Simulation summary

H2CdSnO4 (Pm, #6)
functional: PBEsol
energy of formation: -1.4 eV per atom